Calculated properties

We ran r2SCAN on r2SCAN+rVV10 geometries on the adsorbed product of the step O-H* + TiCl4 → O-TiCl3* + HCl on am-Al2O3 with a surface OH concentration of 7.2 per nm² (coverage 0.90 × 10¹⁴ cm⁻²) (remark: one small patch, and a learned potential made the glass; the surface is metastable, as it has a lower form; the product may have lower forms) and found that its vacuum-level shift upon adsorption (vs. the adsorbate-free surface) is 0.61 eV. When an O atom (bonded to 3 In and 1 Ga; 2.90 Å from the defect) at an O vacancy holding one H (charge +1; as H on metal; the missing O was bonded to 2 In and 2 Ga; nearest metals Ga at 1.9 Å, In at 2.3 Å, Ga at 2.4 Å, In at 2.5 Å and Ga at 3.4 Å) in amorphous In-Ga oxide (In:Ga = 3:1) is calculated with LAK on r2SCAN geometries (remark: such values missed their lab check; a learned potential made the glass; the structure isn't a minimum in HSE06; includes a lasting rearrangement of the glass), the ¹⁷O QCC (C_Q) is 2.92 MHz. When a Zn atom (bonded to 4 O; 3.09 Å from the defect) at an O vacancy holding one H (charge +1; as H on metal; the missing O was bonded to 2 Ga and 1 Zn; nearest metals Ga at 1.8 Å, Zn at 2.2 Å, Ga at 2.9 Å, Zn at 3.1 Å and Zn at 3.2 Å) in amorphous In-Ga-Zn oxide (In:Ga:Zn = 1:1:2) is calculated with r²SCAN (remark: such values missed their lab check; a learned potential made the glass; includes a lasting rearrangement of the glass), the zinc-67 quadrupolar coupling C_Q is -15.8 MHz and the η (EFG) is 0.61. When a 2-atom Pd cluster on the bare RuO2(110) surface (most stable structure located, not reacted with the substrate) is calculated with r2SCAN+rVV10 (remark: this method missed its lab check; the slab's magnetism may be an artefact), the E_b/n relative to isolated adatoms (positive = attractive) is 0.30 eV, the energy to remove one atom from the cluster as an isolated adatom is 0.60 eV and the per-atom atomisation energy of the adsorbed cluster into gas-phase atoms, leaving the clean slab is 2.91 eV. We ran rev-vdW-DF2 on an ordered monolayer of the carboxylic acid C7HF5O2 (R-COOH → RCOO* + H*, R = pentafluorophenyl, H* on a surface anion) on pristine (001) facet of monoclinic-phase HfO2 (2.53 molecules/nm², 2 per cell) (remark: not checked against measurements; the surface may rebuild to a lower form; includes a rearrangement of the surface) and found that its monolayer formation energy per molecule from the uncoated substrate and the vapor (negative values favorable) is -3.04 eV and its area-normalized reaction energy with respect to the uncoated substrate and the vapor (negative values favorable) is -7.7 eV/nm². When an ordered alloy formed by replacing 1 out of every 16 W atoms with Sn in W in Im-3m (charge-neutral W15Sn cell with Pm-3m symmetry, uniaxial tensile loading along [100], all other stress components relaxed to zero) is calculated with RPBE, the true stress at 15% elongation is 20.7 GPa, the true stress at 17.5% elongation is 20.4 GPa and the true stress at 20% elongation is 17.1 GPa. We ran PW6B95-D3(BJ)//ωB97X-D3(BJ) on the gas-phase ligand exchange Co(acac)2 + AlH(CH3)2 → CoH(acac) + Al(acac)(CH3)2 (acac: acetylacetonate) (remark: not checked against measurements) and found that its transition-state enthalpy at 298 K relative to the separated reactants, quartet path, step 1 of 2 is -86.8 kJ mol⁻¹. We ran rev-vdW-DF2 on the transition state for O penetration into the Al-terminated NiAl(100) surface (O overlayer of 10.6 nm⁻² (7/cell), least-bound adatom between its lowest-energy sites at depth ≤ 2.15 Å and at 2.15–4.3 Å, the rest remaining on the surface) (remark: the layer reconstructs the surface, and other reconstructions may be lower; a whole plane shifted sideways, so it may depend on the slab's size; the saddle leads to a state with a displaced host atom) and found that its maximum host-atom displacement induced by all O atoms in the cell is 2.00 Å and its total host strain energy E_strain from all O atoms in the cell is 4.20 eV. We ran HSE06 on P on Ge's site next to Sn on Ge's site in diamond-cubic Ge in Fd-3m (at the measured lattice, charge +1, C3v symmetry, local vibrational mode: the 2nd highest of 2) and found that its harmonic wavenumber for a supercell of 64 lattice sites with single-k-point sampling is 349 1/cm. We ran HSE06 on a near-interface O_i at the GaN(0001)/Al2O3 interface (5.9 Å into the GaN from interface 1, the Ga face, (0001), of GaN against Al2O3, bonded to 4 Ga at charge +2, bonded to 3 Ga + 1 N at charge 0) (remark: one site in one model; the defect moves or rebonds away from this site) and found that its integrated spin density in charge state +2 is 2 Bohr magnetons, its O–Ga bond length, the shortest bond of the O atom, in charge state +2 is 1.964 Å, its intrinsic atomic orbital (IAO) partial charge of O in charge state +2 is -0.70 e and its Hirshfeld spin population of the most spin-polarized atom, N, charge state +2 is 0.74 Bohr magnetons. We ran HSE06 on interstitial C near the SiO2 interfaces with the +c and −c polar faces of 4H-SiC (interface model 3) (C-face 4H-SiC(000-1)/SiO2 interface 2, 5.4 Å on the 4H-SiC side, 1 C + 2 Si coordination for charge +2, 4 Si coordination for charge -2) (remark: one site in one model) and found that its integrated spin density in charge state 0 is 2 Bohr magnetons, its shortest bond length of the C atom, to C, charge state 0 is 1.359 Å, its intrinsic atomic orbital (IAO) partial charge of C in charge state 0 is -0.62 e and its Hirshfeld spin population of the most spin-polarized atom, C, charge state 0 is 0.54 Bohr magnetons. We ran RPBE on r2SCAN geometries on potassium replacing aluminum in Ru2Al3 in I4/mmm (most stable of the symmetry-inequivalent sites) (remark: not checked against measurements) and found that its defect formation energy of dissolved K, chemical potentials fixed by bulk K and bulk Al is 6.70 eV. When monoclinic (P21/c) Hf0.5Zr0.5O2 with Al on 9.38% of the cation sites and V on 9.38% of the cation sites (stress-free, one quasi-random Hf13Zr13Al3V3O64 cell) is calculated with r2SCAN+rVV10, the effective coordination number of vanadium is 4.4, the average bond length l_av of V is 1.803 Å, the effective coordination number of oxygen is 2.9 and the average bond length l_av of O is 2.042 Å. We ran r²SCAN on (111) cleavage through a layer of substitutional Sn on Cu sites in Cu in Fm-3m (Γ_Sn = 6.03 nm⁻² (1 per 3 primitive 2D cells), cell charge q = 0, cleaved between atomic planes spaced by 2.06 Å) and found that its energy per unit area to pull the two half-crystals rigidly apart by 2.2 Å is 1.769 J m-2 and its unrelaxed cleavage energy at full separation is 1.933 J m-2. When C on O's site next to Hf on Zr's site in monoclinic ZrO2 in P21/c (charge +4, at a 3-fold site of O, C1 symmetry, local vibrational mode: the 2nd highest of 3, an asymmetric O-C-O stretch) is calculated with HSE06 at r2SCAN's lattice (remark: its lab check passed, but had no case like this; the structure may be metastable in r2SCAN), the harmonic wavenumber ν̃ is 1254 1/cm. We ran PBEsol on rescaled r2SCAN geometries on the substitutional-interstitial Mo-O pair (Mo on the Ru site) in Ru in P6_3/mmc (supercell size: 96 sites) (remark: not checked against measurements) and found that its binding energy E_b in the most energetically favorable arrangement identified (positive values indicate attraction) is 0.483 eV. When an ordered monolayer of the thiol C6H6S (R-SH → RS* + ½ H2, R = phenyl) on clean Ni(111) single-crystal surface is calculated with r2SCAN+rVV10 on rev-vdW-DF2 geometries (remark: not checked against measurements; a small difference, which magnifies errors; at one density or more, a ring has leant over, and binds through its carbons), the ΔE per added molecule (3.21 → 3.85 molecules/nm², ΔE < 0 favorable) is -2.0 eV and the ΔE per added molecule (3.85 → 4.81 molecules/nm², ΔE < 0 favorable) is -1.7 eV. We ran r²SCAN on an In atom (bonded to 5 O and 1 H; to 6 O without the defect; 1.93 Å from the defect) at an O vacancy holding one H (charge +1; as H on metal; the missing O was bonded to 2 In and 2 Zn; nearest metals Zn at 1.7 Å, In at 2.0 Å, In at 2.6 Å, Zn at 2.8 Å and Zn at 3.0 Å) in amorphous oxide with a metal composition of In:Ga:Zn = 5:1:6 (remark: such values missed their lab check, which had only other elements; a learned potential made the glass) and found that its ¹¹⁵In C_Q is -186 MHz and its η (EFG) is 0.57. When one Zn atom on free-standing monolayer 1H-WSe2 with O in place of one Se of the upper face is calculated with HSE06+rVV10 on r2SCAN+rVV10 geometries (remark: the same calculation in r2SCAN+rVV10 missed its lab check), the binding strength at the deepest site, measured from the isolated atom (positive if bound) is 0.38 eV, the penetration transition-state energy vs. free atom is 3.74 eV, the ΔE at the most stable site, relative to an adatom on the defect-free sheet is -0.16 eV and the ΔE_TS for passing through the sheet (ref. adatom on pristine sheet) is 3.95 eV. We ran CCSD(T)//ωB97X-D3(BJ) on the protolytic elimination of HCl from GeH2Cl2 + H2 to form GeH3Cl in the gas phase and found that its Δ_rH(298 K) is 55.2 kJ mol⁻¹. When vanadium (V, which isn't a vacancy) on Mg's site in MgZnSe2 in P-4m2 (an ordered alloy) is calculated with r2SCAN+rVV10, the nearest-neighbour distance d_NN of V (neighbour: Se), charge +2 is 2.39 Å, the vanadium displacement from the lattice site in the +2 charge state is 0.01 Å, the nearest-neighbour distance d_NN of V (neighbour: Se), charge +1 is 2.47 Å, the vanadium displacement from the lattice site in the +1 charge state is 0.00 Å, the nearest-neighbour distance d_NN of V (neighbour: Se), charge 0 is 2.55 Å and the vanadium displacement from the lattice site in the 0 charge state is 0.14 Å. We ran optB88-vdW//rev-vdW-DF2 on the reaction IrCl(CO)3* → Ir(CO)3* + Cl* on Si-terminated IrSi(011) (axes b < a < c) precovered with 3.8 N(CH3)2 per nm² (surface cell area 1.57 nm²) (remark: the same calculation in rev-vdW-DF2 missed its lab check on clean surfaces' barriers; it binds differently on the clean surface) and found that its change in transition-state energy from the clean surface, with both energies relative to the gas is 0.26 eV. When a Zn atom (bonded to 4 O; 3.88 Å from the defect) at interstitial H (charge -1; as a hydroxyl; nearest metals Ga at 2.3 Å, Zn at 2.3 Å, Zn at 2.6 Å, Zn at 2.7 Å and Zn at 2.8 Å) in amorphous oxide with a metal composition of In:Ga:Zn = 1:3:6 is calculated with r²SCAN (remark: not checked against measurements; a learned potential made the glass; metals trap two of the electrons, and in HSE06 such forms are almost never as stable as charge +1; without the cell's charged background, about 0.2 eV higher per unit of positive charge; with the core hole its sign may differ), the initial-state zinc 1s core-electron binding energy minus its mean value in the film without defects is -0.26 eV and the change in the atom's initial-state Zn 1s binding energy on introducing the defect is 0.02 eV. When the reaction Hf* + F* + Ga(NMe2)3(g) → Hf(NMe2)* + GaF(NMe2)2(g) at the added Hf atom (originally bonded to 6 F) on HfF4(100) surface with one added formula unit of HfF4 (1.52 nm² surface cell) is calculated with r2SCAN+rVV10 (remark: not checked against measurements), the ΔE of ligand uptake is 0.04 eV. We ran HSE06 on the complex formed by an interstitial hydrogen atom and yttrium replacing zirconium in ZrSiO4 in I4_1/amd (charge -1, spin 1/2, about C1 symmetry, nucleus: Si with 4 O at 1.59 to 1.68 Å, 3.9 Å from the atom with the most spin) (remark: this charge is never the stable one) and found that its atomic spin population (Voronoi partitioning) is 0.002 electrons, its s-projected spin magnetization within the atom's PAW sphere is 0.001 electrons and its local p-channel spin population (PAW-sphere projection) is 0.001 electrons. When an O atom (neighbours Zn at 2.04 Å (which has 4 O), In at 2.17 Å (5 O), In at 2.18 Å (5 O), In at 2.50 Å (5 O); 2.21 Å from the defect) at an O vacancy (charge +2; the missing O was bonded to 3 In and 1 Zn; nearest metals Zn at 2.1 Å, In at 2.4 Å, In at 2.5 Å, In at 3.0 Å and Zn at 3.7 Å) in amorphous In-Zn oxide (In:Zn = 2:1) is calculated with HSE06 ΔSCF on r2SCAN geometries (remark: not checked against measurements; a learned potential made the glass; includes a lasting rearrangement of the glass; without the cell's charged background, about 0.2 eV higher per unit of positive charge), the O 1s core-level binding energy shift relative to the O average in the defect-free film is 0.15 eV. When the gas-phase ligand exchange Rh(Me-amd)(CO)2 + SiH2Cl2 → RhCl(CO)2 + SiH2ClN(C(CH3)(NCH3))(CH3) (Me-amd: N,N'-dimethylacetamidinate) is calculated with r2SCAN-D4//ωB97X-D3(BJ) (remark: not checked against measurements; the saddle lies below the separated products; a lower saddle may exist), the ΔH‡ (298 K, singlet path, vs. separated reactants) is 31.8 kJ mol⁻¹. We ran PBE0-D3(BJ)/SMD//B3LYP-D4 on Ge(GeH3)3-GeH3 + HF + H3O⁺ in water, Ge-Ge bond cleavage (cluster model of germanium) (alternative to the most favorable pathway found, direct with no intermediate adduct, 3 additional explicit H₂O, 1 M preformed etchant complex) (remark: this method missed its lab check; ωB97M-V's barriers for Ge and SiGe are far above those from measured etch rates) and found that its Gibbs free energy barrier at 25 °C (largest rise from the reactants or any preceding minimum) is 182.6 kJ mol⁻¹. We ran HSE06 on an N dangling bond (backed by two Si) with added H near the interface of Si3N4 on the polar faces of Al0.25Ga0.75N (2.8 Å into the amorphous Si3N4 from interface 1, the metal face, (0001), of Al0.25Ga0.75N against Si3N4) (remark: one site in one model) and found that its integrated spin density in charge state 0 is 0.00 Bohr magnetons. When a Pd adatom on Pt(100) is calculated with r2SCAN+rVV10, the shortest interatomic distance to Pt at the equilibrium adsorption site (lowest in energy) is 2.63 Å, the adatom height at the lowest-energy site, relative to the outermost atom of the clean surface is 1.68 Å, the Bader charge at the lowest-energy site is 0.13 e and the absolute Hirshfeld spin moment of the adatom at its most stable site is 0.00 Bohr magnetons. When vacancy-mediated migration of gallium in OsAl in Pm-3m (occupying the Os lattice site, associated with a missing Os atom) is calculated with r²SCAN (remark: this method missed its lab check; an upper bound), the activation energy of diffusion at a fixed vacancy concentration is 2.81 eV. When iridium replacing silicon in zircon-type HfSiO4 (Δμ_i = 0 for all elements, relative to the elemental phases) is calculated with HSE06 (remark: an unsure finite-size correction; a hybrid suits this metal reservoir poorly; not checked against measurements), the defect formation energy at the valence band maximum (q = -5) is 35.79 eV.